Computed values

Within EAM (force field), tetragonal Ag4Cu5 in I4/mmm (remark: doubtful: it relaxed to a cell whose proportions differ from the given one's by over 8%; without LO-TO splitting) is found to have a maximum zone-center phonon frequency (no LO-TO splitting) of 230 cm^-1.
Within MACE-MPA-0 (machine-learned potential), tetragonal LuAu2O4 in I41/a (remark: without LO-TO splitting) is found to have a maximum zone-center phonon frequency (no LO-TO splitting) of 490 cm^-1.